Within DFT-r2SCAN, the ordered TaNiGe0.5Si0.5(1 1 0) surface in Pmc21 (9.8 Å film) is found to have a near-Fermi-level density of states (DOS, window half-width ≈ 0.2 eV) of 0.781 states/eV per atom.
The (101) surface of Ru2IrSi3 in P4/mmm (5.6 Å film) was studied in r²SCAN+SOC (remark: doubtful), where its near-Fermi-level density of states (DOS, window half-width ≈ 0.2 eV) equals 0.417 states/eV per atom.
Within WC, the (001) surface of SrLaAu3 in Cmcm (9.1 Å film) is found to have a near-Fermi-level density of states (DOS, window half-width ≈ 0.2 eV) of 0.634 states/eV per atom.
Within DFT (LDA), the (10-10) surface of Be2Ru in P63/mmc (3.7 Å film) is found to have a near-Fermi-level density of states (DOS, window half-width ≈ 0.2 eV) of 0.664 states/eV per atom.
Within HSEsol, the (1 1 0) face of ruthenium dioxide (RuO2) in P42/mnm (6.3 Å film) is found to have a near-Fermi-level density of states (DOS, window half-width ≈ 0.2 eV) of 0.492 states/eV per atom.
Within DFT-PBEsol, the (10-10) surface of NbNi3 in P63/mmc (8.8 Å film) is found to have a near-Fermi-level density of states (DOS, window half-width ≈ 0.2 eV) of 0.519 states/eV per atom.
Within MVS, the ZnInGa(0 0 1) surface in C2/m (17.9 Å film) (remark: doubtful: the run may have ended in a false, metastable or unconverged electronic or spin state) is found to have a near-Fermi-level density of states (DOS, window half-width ≈ 0.2 eV) of 0.383 states/eV per atom.
Within DFT-PBEsol, the TiTa5W6(0 0 1) surface in Immm (6.8 Å film) is found to have a near-Fermi-level density of states (DOS, window half-width ≈ 0.2 eV) of 0.985 states/eV per atom.
zirconium carbosulfide MAX phase was studied in DFT-r2SCAN, where its near-Fermi-level density of states (DOS, window half-width ≈ 0.2 eV) equals 0.215 states/eV per atom.
the Sc2RhZn(1 1 0) surface in P4/mmm (9.1 Å film) was studied in rMS-RPBEl, where its near-Fermi-level density of states (DOS, window half-width ≈ 0.2 eV) equals 0.752 states/eV per atom.
Within HISS, Heusler ScPd2In in Fm-3m is found to have a near-Fermi-level density of states (DOS, window half-width ≈ 0.2 eV) of 0.376 states/eV per atom and a ⟨v_F⟩ of 8.650 10⁵ m/s.
Fe2Co3 in R-3m was studied in DFT-PBEsol (remark: not the ground state), where its near-Fermi-level density of states (DOS, window half-width ≈ 0.2 eV) equals 1.324 states/eV per atom, its spin polarisation in the vicinity of the Fermi level equals -10.78 % and its largest local spin magnetic moment μ_spin equals 1.882 μB.
Within DFT-PBEsol, the Y8InSe4(1 0 1) surface in I4/m (11.3 Å film) is found to have a near-Fermi-level density of states (DOS, window half-width ≈ 0.2 eV) of 0.885 states/eV per atom.
the BaAuNiSn2(1 0 0) surface in P4/nmm (4.7 Å film) was studied in DFT-HSE06 (remark: doubtful), where its near-Fermi-level density of states (DOS, window half-width ≈ 0.2 eV) equals 0.317 states/eV per atom.
Within DFT-HSE06, Zr6GeBi2 in P-62m is found to have a near-Fermi-level density of states (DOS, window half-width ≈ 0.2 eV) of 0.291 states/eV per atom.
Within DFT (LDA), the (010) surface of ZrTi5C6 in C2/m (4.6 Å film) is found to have a near-Fermi-level density of states (DOS, window half-width ≈ 0.2 eV) of 0.578 states/eV per atom.
Within DFT-PBEsol, the (001) surface of Pd2In in Pnma (8.2 Å film) is found to have a near-Fermi-level density of states (DOS, window half-width ≈ 0.2 eV) of 0.394 states/eV per atom.
Ti2RhSi2 in P4/mbm was studied in DFT-r2SCAN, where its near-Fermi-level density of states (DOS, window half-width ≈ 0.2 eV) equals 0.500 states/eV per atom.
Within TASK, the Ba2CuN2(1 0 0) surface in I4/mmm (8.0 Å film) is found to have a near-Fermi-level density of states (DOS, window half-width ≈ 0.2 eV) of 0.805 states/eV per atom.
Within DFT-PBEsol, the VCoNi2Si5(0 1 0) surface in Imm2 (5.7 Å film) is found to have a near-Fermi-level density of states (DOS, window half-width ≈ 0.2 eV) of 0.610 states/eV per atom.
the CaCu2As2(11-20) surface in P-3m1 (4.0 Å film) was studied in DFT-PBEsol, where its near-Fermi-level density of states (DOS, window half-width ≈ 0.2 eV) equals 0.625 states/eV per atom.
CaPtZn3 in Cmcm was studied in DFT-r2SCAN, where its near-Fermi-level density of states (DOS, window half-width ≈ 0.2 eV) equals 0.334 states/eV per atom.
A film with its surfaces parallel to the (100) planes of SrInP (about 7 Å thick (on the ordered crystal's own axes)) was studied in DFT-PBEsol (remark: doubtful), where its near-Fermi-level density of states (DOS, window half-width ≈ 0.2 eV) equals 0.399 states/eV per atom.
Within DFT-r2SCAN, a film with its surfaces parallel to the (100) planes of Pd8CuIn2 (about 13 Å thick (on the ordered crystal's own axes), with Sn for the outermost In) (remark: doubtful) is found to have a near-Fermi-level density of states (DOS, window half-width ≈ 0.2 eV) of 0.478 states/eV per atom.
Within DFT-PBEsol, the (10-11) surface of Pt6Zn8Al in R-3 (11.7 Å film) is found to have a near-Fermi-level density of states (DOS, window half-width ≈ 0.2 eV) of 0.366 states/eV per atom.
Within SG4, La2IrAg in R-3m (remark: doubtful) is found to have a near-Fermi-level density of states (DOS, window half-width ≈ 0.2 eV) of 0.400 states/eV per atom.
The (100) surface of NbNiSi2 in P4/nmm (7.1 Å film) was studied in HISS, where its near-Fermi-level density of states (DOS, window half-width ≈ 0.2 eV) equals 0.236 states/eV per atom, its spin polarisation in the vicinity of the Fermi level equals -43.74 % and its largest local spin magnetic moment μ_spin equals 0.700 μB.
Within r²SCAN+rVV10, the CrIr2Rh(1 0 0) surface in I-4m2 (3.8 Å film) (remark: doubtful) is found to have a near-Fermi-level density of states (DOS, window half-width ≈ 0.2 eV) of 1.236 states/eV per atom, a spin polarisation in the vicinity of the Fermi level of 37.65 % and a largest local spin magnetic moment μ_spin of 3.617 μB.
Within DFT-PBEsol, MgLa2Pt2Al3 in Cm is found to have a near-Fermi-level density of states (DOS, window half-width ≈ 0.2 eV) of 0.658 states/eV per atom, an isotropic shear modulus μ (Hill approximation) of 31.58 GPa, a Young's modulus E in the Hill approximation of 83.46 GPa, a Poisson's ratio (Voigt–Reuss–Hill average) of 0.322, a v_L (polycrystal) of 3.950 km s⁻¹ and a polycrystalline transverse sound velocity of 2.026 km s⁻¹.
Within DFT-r2SCAN, the (110) surface of BaIrIn2 in Cmcm (4.1 Å film) is found to have a near-Fermi-level density of states (DOS, window half-width ≈ 0.2 eV) of 0.447 states/eV per atom.
Within vdW-DF-C09, the SrRuZnP(1 0 0) surface in P4/nmm (11.8 Å film) is found to have a near-Fermi-level density of states (DOS, window half-width ≈ 0.2 eV) of 0.471 states/eV per atom.
Within DFT-HSE06, V4NiGa in Cmmm is found to have a near-Fermi-level density of states (DOS, window half-width ≈ 0.2 eV) of 0.506 states/eV per atom.